First-principles data

Within GGA-PBEsol, the band of the symmetric Ru-C stretch of CH bonded to two C and Ru (mixed with the skeletal bend at Ru bonded to seven C and O; one mode per cell) at the reacting site after the step O-H* + RuCpEt(CO)2 → O-Ru(C5H5)(CO)2* + C2H6 on hydroxylated α-cristobalite SiO2(101) (single silanols, 4.9 OH/nm²) (A_cell = 1.6 nm²) (remark: the product may have lower forms) is found to have a d_avg of the bonds involved in the stretching mode of 2.272 angstrom.